{"compound": "4H-silicon carbide", "system": "interstitial carbon complexed with a magnesium dopant on a silicon site, on the quasi-cubic site of Si, net spin 1 μB at charge +1 and 0 μB at charge 0, in a metastable form at charge +1", "method": "DD-r2SCAN", "configuration-coordinate difference ΔQ between the q = +1 and q = 0 equilibrium geometries [amu^½ Å]": 0.82, "maximum ionic displacement between the +1 and 0 charge states [Å]": 0.07}